Relaxed structures from a DFT study of an adatom of N on free-standing monolayer ZrNCl (β)

They can include metastable forms and reference structures, such as a clean host or a free molecule. Learned potentials proposed many of the starting structures, and made any amorphous part.

A slab (Cl54N55Zr54, charge +1, net moment 2 μB), relaxed in HSE06:
163
Lattice="16.2183 9.3637 0 -16.2183 9.3637 0 0 0 22" pbc="T T F"
Cl -3.619 2.089 7.054
Cl -0.003 2.081 7.06
Cl 3.596 2.081 7.059
Cl -9.037 5.218 7.072
Cl -5.425 5.211 7.063
Cl -1.809 5.203 7.062
Cl 1.797 5.178 7.073
Cl 5.403 5.203 7.062
Cl 9.019 5.212 7.063
Cl -14.423 8.327 7.067
Cl -10.82 8.326 7.059
Cl -7.213 8.329 7.062
Cl -3.609 8.326 7.062
Cl -0.004 8.311 7.062
Cl 3.598 8.311 7.062
Cl 7.203 8.326 7.062
Cl 10.808 8.329 7.062
Cl 14.415 8.326 7.06
Cl -1.804 11.447 7.062
Cl 1.797 11.436 7.054
Cl 5.399 11.446 7.062
Cl -9.005 11.453 7.054
Cl -5.398 11.456 7.062
Cl 8.993 11.456 7.063
Cl -3.586 14.582 7.073
Cl -0.005 14.573 7.059
Cl 3.598 14.571 7.059
Zr -1.833 1.058 8.834
Zr -3.622 4.174 8.849
Zr 7.216 4.174 8.849
Zr -10.792 10.421 8.834
Zr -7.198 10.414 8.849
Zr -0.006 10.391 8.849
Zr 3.601 10.391 8.849
Zr 10.792 10.414 8.849
Zr 1.797 13.499 8.833
Zr 1.797 1.037 8.854
Zr -7.225 4.172 8.857
Zr -0.007 4.155 8.86
Zr 3.601 4.155 8.859
Zr -12.624 7.289 8.851
Zr -9.022 7.292 8.859
Zr -5.416 7.292 8.853
Zr -1.809 7.278 8.854
Zr 1.797 7.272 8.857
Zr 5.404 7.278 8.853
Zr 9.01 7.292 8.854
Zr 12.617 7.293 8.86
Zr -3.601 10.409 8.853
Zr 7.195 10.409 8.853
Zr -5.399 13.535 8.857
Zr -1.797 13.531 8.859
Zr 5.392 13.531 8.859
Zr 0.001 16.653 8.854
N -0.025 0.015 9.294
N -5.423 3.131 9.304
N -1.817 3.133 9.299
N 1.797 3.088 9.323
N 5.411 3.133 9.299
N -3.617 6.249 9.304
N -0.006 6.229 9.309
N 3.601 6.229 9.309
N 7.211 6.249 9.304
N -10.847 6.263 9.321
N -7.226 6.255 9.309
N 10.82 6.255 9.309
N -12.6 9.378 9.293
N -9.003 9.371 9.299
N -5.404 9.371 9.304
N -1.806 9.358 9.304
N 1.797 9.352 9.303
N 5.401 9.358 9.304
N 8.998 9.371 9.304
N 12.597 9.371 9.299
N -7.201 12.495 9.303
N -3.595 12.494 9.309
N -0.008 12.475 9.299
N 3.602 12.475 9.299
N 7.189 12.494 9.309
N -1.776 15.627 9.323
N 1.797 15.586 9.293
N -1.833 1.058 10.991
N -0.002 4.145 11.014
N 3.595 4.145 11.014
N -7.225 4.172 11.009
N -3.619 4.169 11.004
N 7.213 4.169 11.003
N -12.669 7.314 11.043
N -9.034 7.293 11.014
N -5.418 7.29 11.007
N -1.807 7.278 11.007
N 1.797 7.272 11.009
N 5.401 7.277 11.006
N 9.012 7.29 11.007
N 12.628 7.293 11.014
N -14.421 10.348 11.046
N -10.792 10.421 10.991
N -7.204 10.413 11.003
N -3.602 10.411 11.006
N -0.004 10.396 11.003
N 3.598 10.396 11.003
N 7.196 10.411 11.007
N 10.798 10.413 11.004
N -5.399 13.535 11.009
N -1.792 13.541 11.014
N 1.798 13.499 10.991
N 5.385 13.541 11.014
N 0.046 16.679 11.046
Zr -0.054 0.031 11.405
Zr -1.825 3.137 11.45
Zr 5.419 3.136 11.449
Zr -12.571 9.393 11.405
Zr -8.995 9.376 11.449
Zr 12.589 9.376 11.45
Zr -0.006 12.466 11.45
Zr 3.601 12.465 11.449
Zr 1.798 15.553 11.405
Zr -5.423 3.131 11.453
Zr 1.797 3.112 11.466
Zr -3.616 6.25 11.454
Zr -0.007 6.237 11.457
Zr 3.601 6.237 11.457
Zr 7.21 6.249 11.454
Zr -10.827 6.251 11.465
Zr -7.22 6.252 11.457
Zr 10.814 6.251 11.457
Zr -5.404 9.371 11.454
Zr -1.807 9.359 11.454
Zr 1.797 9.353 11.453
Zr 5.401 9.358 11.454
Zr 8.998 9.371 11.454
Zr -7.201 12.495 11.453
Zr -3.601 12.491 11.457
Zr 7.194 12.491 11.457
Zr -1.796 15.615 11.467
Cl -3.611 2.085 13.248
Cl -5.419 5.209 13.249
Cl 5.403 5.195 13.25
Cl 9.013 5.209 13.249
Cl -7.221 8.333 13.25
Cl -3.609 8.326 13.249
Cl -0.004 8.318 13.249
Cl 3.598 8.317 13.249
Cl 7.203 8.326 13.25
Cl -9.013 11.448 13.248
Cl 1.797 11.445 13.248
Cl -5.404 11.453 13.249
Cl -1.797 11.451 13.25
Cl 5.391 11.451 13.25
Cl 8.998 11.452 13.249
Cl 0 2.043 13.26
Cl -9.034 5.216 13.254
Cl -1.809 5.195 13.25
Cl 1.797 5.184 13.254
Cl -10.859 8.341 13.261
Cl 10.814 8.333 13.25
Cl 14.449 8.342 13.26
Cl -12.624 11.407 13.26
Cl -3.591 14.579 13.254
Cl 0.028 14.593 13.26
Cl 3.565 14.597 13.261
N -14.401 8.315 13.387
Cl -14.384 8.305 14.946

A slab (Cl54N55Zr54, charge +1), relaxed in HSE06:
163
Lattice="16.2183 9.3637 0 -16.2183 9.3637 0 0 0 22" pbc="T T F"
Cl -3.612 2.087 7.226
Cl 0.007 2.062 7.245
Cl -9.033 5.217 7.242
Cl -5.417 5.211 7.231
Cl -1.801 5.192 7.233
Cl 1.802 5.159 7.249
Cl 5.405 5.198 7.234
Cl -14.416 8.327 7.248
Cl -10.808 8.326 7.229
Cl -7.195 8.334 7.233
Cl -3.601 8.326 7.234
Cl 0.002 8.299 7.227
Cl 3.6 8.306 7.233
Cl 7.195 8.328 7.231
Cl 10.802 8.326 7.226
Cl -12.617 11.44 7.238
Cl -1.8 11.448 7.238
Cl 1.801 11.439 7.229
Cl -8.989 11.454 7.227
Cl -5.37 11.465 7.248
Cl 5.382 11.455 7.242
Cl 8.989 11.457 7.229
Cl -7.199 14.569 7.233
Cl -3.585 14.568 7.245
Cl -0.003 14.562 7.248
Cl 3.595 14.57 7.236
Cl -1.798 17.685 7.233
Zr 0 4.14 9.038
Zr 3.605 4.14 9.036
Zr -7.222 4.172 9.024
Zr -3.616 4.165 9.019
Zr 7.223 4.174 9.021
Zr -12.606 7.294 9.022
Zr -9.008 7.292 9.028
Zr -5.404 7.291 9.024
Zr -1.806 7.263 9.021
Zr 1.805 7.256 9.026
Zr 5.4 7.276 9.024
Zr 9.001 7.291 9.019
Zr 12.598 7.295 9.018
Zr -14.42 10.381 9.049
Zr -10.776 10.424 9.003
Zr -7.183 10.414 9.025
Zr -3.585 10.413 9.036
Zr 0 10.362 9.003
Zr 3.597 10.396 9.028
Zr 7.192 10.41 9.024
Zr 10.791 10.416 9.015
Zr 14.397 10.411 9.017
Zr -5.387 13.535 9.038
Zr -1.784 13.539 9.049
Zr 1.796 13.512 9.022
Zr 5.391 13.533 9.036
Zr -0.007 16.65 9.033
N -5.422 3.131 9.469
N -1.81 3.124 9.475
N 1.802 3.066 9.51
N 5.42 3.133 9.472
N -3.611 6.241 9.473
N 0 6.219 9.48
N 3.605 6.217 9.481
N 7.206 6.248 9.473
N 10.806 6.247 9.475
N -10.833 6.26 9.491
N -7.213 6.254 9.476
N -1.806 9.345 9.472
N 1.809 9.338 9.469
N -12.581 9.383 9.469
N -8.985 9.37 9.469
N -5.384 9.375 9.48
N 5.393 9.361 9.476
N 8.994 9.371 9.469
N 12.595 9.374 9.464
N 16.199 9.357 9.491
N -0.001 12.446 9.469
N -7.188 12.496 9.479
N -3.557 12.512 9.51
N 3.579 12.493 9.491
N 7.189 12.496 9.478
N -1.806 15.625 9.49
N 1.811 15.6 9.468
N 0.007 4.137 11.188
N 3.6 4.135 11.189
N -7.223 4.171 11.175
N -3.615 4.162 11.172
N 7.223 4.17 11.175
N -12.641 7.323 11.207
N -9.019 7.291 11.181
N -5.407 7.291 11.176
N -1.802 7.265 11.175
N 1.804 7.259 11.178
N 5.399 7.279 11.176
N 9.004 7.291 11.172
N 12.594 7.299 11.168
N -10.766 10.427 11.158
N -7.187 10.414 11.178
N -3.583 10.42 11.189
N 0.003 10.352 11.158
N 3.593 10.407 11.181
N 7.192 10.412 11.175
N 10.79 10.417 11.168
N 14.391 10.413 11.168
N -5.382 13.531 11.188
N 1.754 13.527 11.207
N 5.386 13.536 11.185
N -1.724 13.565 11.249
N 0.018 16.635 11.208
N -14.412 10.316 11.25
Zr -5.422 3.13 11.622
Zr -1.818 3.127 11.627
Zr 5.43 3.136 11.626
Zr -7.21 6.25 11.626
Zr -3.612 6.239 11.625
Zr -0.001 6.223 11.629
Zr 3.606 6.225 11.63
Zr -10.813 6.252 11.64
Zr 7.208 6.25 11.625
Zr 10.799 6.253 11.627
Zr -1.803 9.335 11.626
Zr 1.809 9.331 11.623
Zr -12.536 9.399 11.578
Zr -8.979 9.373 11.623
Zr -5.391 9.37 11.63
Zr 5.399 9.36 11.626
Zr 8.994 9.373 11.622
Zr 12.581 9.382 11.618
Zr 16.161 9.369 11.629
Zr 0.008 12.399 11.578
Zr -7.192 12.495 11.629
Zr 3.595 12.48 11.64
Zr 7.197 12.491 11.627
Zr 1.822 15.594 11.572
Zr -1.835 15.652 11.629
Zr 1.802 3.094 11.653
Zr -3.58 12.498 11.652
Cl -0.017 2.058 13.43
Cl -9.025 5.214 13.422
Cl -5.415 5.207 13.418
Cl -1.807 5.192 13.42
Cl 1.804 5.178 13.427
Cl 5.41 5.196 13.422
Cl 9.016 5.211 13.42
Cl -10.828 8.342 13.419
Cl -7.205 8.331 13.421
Cl -3.597 8.322 13.422
Cl 0.002 8.308 13.42
Cl 3.598 8.315 13.421
Cl 7.199 8.328 13.418
Cl 10.797 8.335 13.415
Cl 14.354 8.359 13.406
Cl -12.602 11.402 13.429
Cl -8.996 11.45 13.42
Cl 1.777 11.449 13.419
Cl -5.384 11.455 13.427
Cl -1.76 11.455 13.428
Cl 5.388 11.451 13.422
Cl 8.995 11.453 13.417
Cl 12.596 11.451 13.415
Cl -3.593 14.591 13.43
Cl 3.578 14.58 13.415
Cl 0.036 14.936 13.752
Cl 1.499 17.466 13.756
N 0.672 16.256 14.774

A slab (Cl54N55Zr54, net moment 1 μB), relaxed in HSE06:
163
Lattice="16.2183 9.3637 0 -16.2183 9.3637 0 0 0 22" pbc="T T F"
Cl -3.607 2.088 7.31
Cl -0.001 2.083 7.319
Cl 3.602 2.084 7.325
Cl -9.008 5.205 7.316
Cl -5.407 5.208 7.318
Cl -1.803 5.204 7.321
Cl 1.799 5.202 7.324
Cl 5.404 5.202 7.324
Cl 9.008 5.202 7.322
Cl -14.414 8.326 7.316
Cl -10.81 8.327 7.319
Cl -7.208 8.329 7.322
Cl -3.606 8.325 7.324
Cl -0.004 8.322 7.324
Cl 3.599 8.32 7.322
Cl 7.202 8.32 7.318
Cl 10.804 8.322 7.31
Cl 14.408 8.328 7.307
Cl -9.011 11.448 7.324
Cl -5.408 11.447 7.324
Cl -1.806 11.444 7.325
Cl 1.799 11.44 7.319
Cl 5.405 11.44 7.316
Cl 9.006 11.446 7.311
Cl -3.607 14.565 7.319
Cl -0.002 14.562 7.316
Cl 3.612 14.561 7.313
Zr -1.802 1.042 9.108
Zr 1.796 1.037 9.129
Zr -7.211 4.167 9.115
Zr -3.606 4.164 9.117
Zr -0.002 4.161 9.123
Zr 3.6 4.16 9.125
Zr 7.206 4.162 9.124
Zr -12.611 7.283 9.115
Zr -9.01 7.287 9.12
Zr -5.406 7.287 9.122
Zr -1.804 7.284 9.124
Zr 1.799 7.282 9.124
Zr 5.402 7.281 9.122
Zr 9.008 7.283 9.117
Zr 12.613 7.281 9.108
Zr -10.816 10.406 9.124
Zr -7.209 10.407 9.125
Zr -3.605 10.408 9.125
Zr -0.004 10.406 9.124
Zr 3.601 10.402 9.12
Zr 7.202 10.404 9.115
Zr 10.801 10.41 9.102
Zr -5.406 13.527 9.124
Zr -1.803 13.532 9.129
Zr 1.804 13.522 9.116
Zr 5.405 13.525 9.116
Zr 0.005 16.643 9.106
N 12.604 9.369 9.547
N -5.41 3.125 9.559
N -1.805 3.12 9.564
N 1.798 3.12 9.571
N 5.405 3.123 9.571
N -10.808 6.242 9.564
N -7.208 6.246 9.566
N -3.606 6.242 9.569
N -0.003 6.241 9.572
N 3.601 6.241 9.571
N 7.207 6.244 9.569
N 10.812 6.245 9.565
N -12.616 9.364 9.567
N -9.012 9.367 9.57
N -5.407 9.367 9.571
N -1.805 9.363 9.571
N 1.798 9.363 9.57
N 5.403 9.361 9.566
N 9.004 9.364 9.559
N 16.206 9.359 9.562
N -7.208 12.488 9.572
N -3.606 12.489 9.571
N -0.002 12.486 9.567
N 3.606 12.481 9.564
N 7.208 12.485 9.562
N -1.804 15.618 9.562
N 1.814 15.599 9.553
N 0.028 16.63 11.244
N 1.798 1.038 11.275
N -7.21 4.164 11.266
N -3.608 4.159 11.27
N -0.006 4.157 11.276
N 3.6 4.159 11.276
N 7.207 4.164 11.276
N -12.61 7.283 11.267
N -9.01 7.285 11.271
N -5.407 7.285 11.273
N -1.805 7.282 11.275
N 1.799 7.282 11.276
N 5.404 7.282 11.273
N 9.011 7.287 11.271
N 12.605 7.301 11.265
N -10.816 10.405 11.274
N -7.209 10.407 11.276
N -3.604 10.409 11.276
N -0.003 10.406 11.274
N 3.602 10.402 11.271
N 7.205 10.404 11.267
N 10.805 10.408 11.255
N 14.396 10.403 11.264
N -5.406 13.532 11.276
N -1.802 13.53 11.276
N 1.804 13.521 11.267
N 5.406 13.525 11.267
Zr -5.412 3.124 11.709
Zr -1.807 3.12 11.716
Zr 1.798 3.112 11.721
Zr 5.403 3.121 11.722
Zr -10.811 6.243 11.715
Zr -7.209 6.245 11.717
Zr -3.606 6.243 11.719
Zr -0.003 6.24 11.722
Zr 3.6 6.24 11.721
Zr 7.206 6.244 11.719
Zr 10.811 6.247 11.716
Zr -12.622 9.364 11.718
Zr -9.013 9.366 11.72
Zr -5.406 9.367 11.721
Zr -1.804 9.366 11.721
Zr 1.798 9.364 11.72
Zr 5.403 9.363 11.717
Zr 9.005 9.367 11.71
Zr 12.6 9.372 11.676
Zr -7.208 12.488 11.722
Zr -3.599 12.493 11.721
Zr -0.004 12.49 11.718
Zr 3.604 12.483 11.715
Zr 7.206 12.486 11.713
Zr -1.8 15.642 11.728
Zr 1.812 15.6 11.709
Zr -0.031 18.707 11.727
N -1.558 17.547 13.073
Cl -0.025 2.059 13.522
Cl 3.6 2.079 13.523
Cl -9.009 5.2 13.516
Cl -5.408 5.197 13.517
Cl -1.809 5.197 13.52
Cl 1.796 5.198 13.522
Cl 5.404 5.204 13.521
Cl 9.011 5.21 13.521
Cl -10.813 8.322 13.519
Cl -7.209 8.324 13.52
Cl -3.607 8.323 13.521
Cl -0.003 8.323 13.521
Cl 3.603 8.323 13.52
Cl 7.211 8.327 13.517
Cl 10.835 8.336 13.515
Cl -9.012 11.447 13.522
Cl -1.803 11.448 13.524
Cl 1.802 11.445 13.519
Cl 5.408 11.444 13.516
Cl 9.012 11.443 13.512
Cl 12.615 11.418 13.515
Cl -5.406 11.451 13.522
Cl -3.599 14.597 13.522
Cl 0.006 14.573 13.519
Cl 3.609 14.562 13.516
Cl 1.798 17.677 13.519
Cl -1.754 17.668 14.693

A slab (Cl54N55Zr54, net moment 1 μB), relaxed in HSE06:
163
Lattice="16.2183 9.3637 0 -16.2183 9.3637 0 0 0 22" pbc="T T F"
Cl -0.004 2.065 7.623
Cl -9.018 5.219 7.594
Cl -5.4 5.197 7.6
Cl -1.803 5.159 7.623
Cl 1.795 5.19 7.607
Cl 5.414 5.199 7.6
Cl -14.421 8.325 7.618
Cl -10.803 8.342 7.606
Cl -7.202 8.335 7.607
Cl -3.601 8.308 7.606
Cl -0.011 8.306 7.605
Cl 3.586 8.322 7.594
Cl 7.205 8.32 7.591
Cl 10.832 8.312 7.621
Cl 14.419 8.327 7.642
Cl -12.599 11.449 7.606
Cl -1.806 11.448 7.617
Cl 9.012 11.449 7.591
Cl 12.626 11.416 7.628
Cl -8.973 11.467 7.624
Cl -5.395 11.456 7.623
Cl 1.769 11.457 7.614
Cl 5.389 11.455 7.584
Cl -7.177 14.57 7.628
Cl -3.606 14.562 7.643
Cl -0.014 14.574 7.622
Cl 3.577 14.588 7.614
Zr 1.829 1.055 9.401
Zr -3.604 4.142 9.422
Zr 0 4.136 9.424
Zr -7.215 4.168 9.392
Zr 3.618 4.171 9.405
Zr 7.226 4.172 9.423
Zr -12.613 7.294 9.418
Zr -9.009 7.297 9.403
Zr -5.407 7.266 9.405
Zr -1.799 7.259 9.412
Zr 1.791 7.275 9.403
Zr 5.397 7.285 9.392
Zr 9.002 7.296 9.404
Zr -10.79 10.413 9.413
Zr -7.186 10.417 9.424
Zr -3.603 10.373 9.401
Zr -0.009 10.397 9.417
Zr 3.591 10.407 9.394
Zr 7.186 10.417 9.383
Zr 10.796 10.405 9.404
Zr 14.414 10.379 9.45
Zr -5.386 13.54 9.45
Zr -1.804 13.525 9.43
Zr 1.788 13.533 9.422
Zr 5.397 13.535 9.394
Zr -0.002 16.648 9.43
Zr -3.599 16.644 9.46
N -7.217 6.247 9.842
N 3.595 6.247 9.843
N 7.205 6.249 9.845
N -10.814 6.253 9.847
N 1.792 9.36 9.846
N 5.392 9.363 9.83
N 8.986 9.377 9.832
N 3.593 12.491 9.838
N 7.201 12.498 9.83
N 10.806 12.485 9.845
N -1.808 3.074 9.89
N 1.819 3.131 9.854
N -3.6 6.224 9.857
N -0.003 6.212 9.858
N 10.818 6.257 9.888
N -5.406 9.344 9.854
N -1.802 9.343 9.854
N -16.192 9.367 9.87
N -12.597 9.373 9.854
N -8.986 9.382 9.858
N 12.604 9.353 9.888
N -10.793 12.491 9.857
N -7.17 12.513 9.891
N -3.594 12.461 9.869
N -0.024 12.489 9.88
N -1.8 15.604 9.862
N 1.786 15.626 9.88
N 5.396 7.295 11.543
N 8.974 7.3 11.549
N 3.587 10.402 11.543
N 7.183 10.418 11.535
N 10.78 10.427 11.549
N 5.4 13.541 11.543
N 8.994 13.529 11.543
N -3.596 4.137 11.573
N -0.003 4.143 11.576
N 3.613 4.167 11.558
N -12.618 7.289 11.569
N -9.003 7.29 11.555
N -5.406 7.272 11.557
N -1.806 7.258 11.564
N 1.799 7.273 11.554
N 14.409 10.325 11.645
N -14.368 10.423 11.555
N -10.792 10.42 11.565
N -7.193 10.417 11.576
N -3.596 10.352 11.555
N -0.006 10.404 11.568
N -8.984 13.531 11.573
N -1.849 13.518 11.642
N 1.814 13.518 11.555
N -5.339 13.571 11.645
N -0.017 16.691 11.643
N -3.574 16.629 11.669
Zr 0.071 0.044 11.977
Zr -5.428 3.133 11.996
Zr -1.801 3.097 12.031
Zr 1.823 3.135 12.006
Zr 5.421 3.135 12.006
Zr -7.213 6.24 11.995
Zr -3.608 6.223 12.005
Zr 0.001 6.228 12.006
Zr 3.605 6.248 11.995
Zr -10.807 6.251 11.997
Zr 7.187 6.255 11.996
Zr 10.772 6.295 12.017
Zr -5.408 9.339 12.005
Zr -1.792 9.33 12.006
Zr -12.58 9.372 12.007
Zr -8.997 9.37 12.007
Zr 1.798 9.354 11.997
Zr 5.389 9.373 11.984
Zr 8.968 9.388 11.984
Zr 12.549 9.373 12.017
Zr -3.606 12.4 11.976
Zr -7.186 12.497 12.031
Zr 0.012 12.473 12.026
Zr 3.609 12.482 11.988
Zr 7.191 12.495 11.984
Zr -1.732 15.565 12.019
Zr 1.818 15.602 12.026
Cl 0.007 2.044 13.833
Cl 3.621 2.091 13.811
Cl -9.015 5.207 13.797
Cl -5.416 5.193 13.807
Cl -1.803 5.179 13.817
Cl 1.807 5.198 13.809
Cl 5.409 5.215 13.808
Cl 9.017 5.229 13.831
Cl -14.421 8.344 13.824
Cl -10.801 8.331 13.812
Cl -7.202 8.321 13.809
Cl -3.604 8.303 13.811
Cl -0.002 8.31 13.811
Cl 3.597 8.325 13.797
Cl 7.171 8.341 13.793
Cl 10.644 8.42 13.805
Cl -1.823 11.438 13.824
Cl 1.808 11.427 13.802
Cl 12.594 11.427 13.831
Cl -8.991 11.457 13.817
Cl -5.37 11.457 13.833
Cl 5.394 11.451 13.794
Cl 8.976 11.468 13.793
Cl 0.139 14.483 13.819
Cl 3.622 14.569 13.803
N -2.334 15.925 14.204
Cl 13.802 8.289 14.416
Cl -3.865 15.12 14.416

A slab (Cl54N55Zr54, charge +1), relaxed in HSE06:
163
Lattice="16.2183 9.3637 0 -16.2183 9.3637 0 0 0 22" pbc="T T F"
Cl -3.579 2.11 7.467
Cl 0.025 2.093 7.482
Cl 3.654 2.111 7.483
Cl -9.023 5.242 7.475
Cl -5.396 5.233 7.468
Cl -1.778 5.187 7.49
Cl 1.831 5.216 7.482
Cl 5.455 5.224 7.494
Cl -14.401 8.34 7.496
Cl -3.586 8.332 7.482
Cl 0.015 8.328 7.483
Cl 3.615 8.343 7.48
Cl 7.219 8.336 7.481
Cl 10.833 8.333 7.484
Cl 14.44 8.338 7.506
Cl -10.791 8.361 7.49
Cl -7.192 8.362 7.487
Cl -8.944 11.498 7.513
Cl -5.377 11.482 7.515
Cl -1.794 11.466 7.5
Cl 1.787 11.48 7.499
Cl 5.389 11.479 7.476
Cl 9.003 11.478 7.457
Cl -7.144 14.592 7.527
Cl -3.587 14.573 7.522
Cl -0.005 14.591 7.513
Cl 3.575 14.61 7.506
Zr 10.788 10.458 9.233
Zr -1.781 1.056 9.278
Zr 1.861 1.079 9.257
Zr -7.217 4.201 9.253
Zr -3.588 4.17 9.27
Zr 0.028 4.165 9.28
Zr 3.649 4.194 9.276
Zr 7.262 4.197 9.308
Zr -12.61 7.315 9.293
Zr -9.003 7.32 9.273
Zr -5.396 7.29 9.266
Zr -1.78 7.277 9.271
Zr 1.824 7.293 9.27
Zr 5.429 7.309 9.274
Zr 9.035 7.312 9.291
Zr 12.634 7.323 9.29
Zr -10.767 10.439 9.284
Zr -7.17 10.44 9.299
Zr -3.588 10.39 9.278
Zr 0.012 10.41 9.283
Zr 3.604 10.429 9.273
Zr 7.196 10.436 9.257
Zr -1.8 13.519 9.305
Zr -5.352 13.565 9.343
Zr 1.793 13.555 9.304
Zr 5.398 13.56 9.274
Zr 0.003 16.67 9.305
N 0.05 0.038 9.723
N -1.78 3.095 9.747
N -5.406 3.17 9.699
N 1.842 3.155 9.72
N 5.457 3.158 9.742
N -3.589 6.243 9.72
N 0.025 6.238 9.725
N -10.814 6.28 9.731
N -7.208 6.273 9.714
N 3.633 6.267 9.724
N 7.24 6.272 9.743
N -12.57 9.391 9.729
N -8.975 9.4 9.735
N -5.393 9.367 9.731
N -1.779 9.356 9.726
N 1.814 9.374 9.723
N 5.405 9.389 9.717
N 9 9.394 9.704
N 12.6 9.433 9.699
N 3.594 12.517 9.733
N 7.2 12.52 9.709
N 10.866 6.29 9.78
N -7.131 12.538 9.788
N -3.588 12.465 9.766
N -0.008 12.504 9.76
N -1.794 15.601 9.75
N 1.774 15.65 9.771
N 1.869 1.088 11.411
N -7.214 4.192 11.407
N -3.582 4.155 11.424
N 0.018 4.154 11.433
N 3.643 4.19 11.43
N -12.62 7.313 11.446
N -9.004 7.313 11.425
N -5.393 7.277 11.42
N -1.78 7.266 11.424
N 1.822 7.29 11.423
N 5.431 7.312 11.427
N 9.038 7.324 11.439
N 12.676 7.399 11.446
N -10.776 10.438 11.438
N -7.177 10.437 11.445
N -3.584 10.364 11.434
N 0.019 10.407 11.43
N 3.607 10.431 11.424
N 7.197 10.443 11.41
N 10.772 10.469 11.383
N 5.402 13.559 11.425
N 7.261 4.194 11.461
N 14.436 10.345 11.492
N -1.828 13.513 11.502
N -5.302 13.592 11.549
N 1.797 13.557 11.451
N -0.043 16.717 11.513
Zr 0.091 0.066 11.822
Zr 12.552 9.451 11.804
Zr -1.783 3.123 11.893
Zr -5.42 3.167 11.856
Zr 1.848 3.159 11.875
Zr 5.447 3.155 11.89
Zr -3.589 6.24 11.871
Zr 0.025 6.241 11.875
Zr -10.805 6.273 11.88
Zr -7.207 6.263 11.868
Zr 3.632 6.27 11.877
Zr 7.235 6.282 11.891
Zr 10.858 6.33 11.933
Zr -5.395 9.346 11.883
Zr -1.773 9.337 11.878
Zr -12.567 9.397 11.883
Zr -8.98 9.392 11.885
Zr 1.82 9.37 11.875
Zr 5.408 9.393 11.871
Zr 8.987 9.413 11.858
Zr -3.58 12.408 11.902
Zr -7.16 12.52 11.926
Zr 0.016 12.478 11.906
Zr 3.608 12.51 11.881
Zr 7.203 12.519 11.863
Zr -1.801 15.581 11.866
Zr 1.804 15.638 11.915
N -3.466 15.304 13.514
Cl 0.018 2.059 13.678
Cl 3.633 2.11 13.678
Cl -9.006 5.227 13.665
Cl -5.398 5.205 13.662
Cl -1.785 5.187 13.672
Cl 1.825 5.212 13.671
Cl 5.434 5.236 13.68
Cl 9.064 5.262 13.712
Cl -7.194 8.323 13.673
Cl -3.585 8.294 13.672
Cl 0.024 8.308 13.669
Cl 3.618 8.345 13.669
Cl -14.428 8.374 13.69
Cl -10.795 8.352 13.678
Cl 7.212 8.369 13.669
Cl 10.749 8.453 13.654
Cl -1.752 11.347 13.685
Cl -5.396 11.371 13.697
Cl 12.62 11.429 13.669
Cl -8.975 11.474 13.691
Cl 1.814 11.455 13.679
Cl 5.41 11.475 13.666
Cl 9.004 11.489 13.654
Cl 0.006 14.56 13.692
Cl 3.606 14.598 13.682
Cl -2.644 16.597 14.376
Cl -3.563 13.929 14.543
